Computed values

TiPtZn2 (Fm-3m), (110) surface by LDA → specific surface energy 1.8 J m-2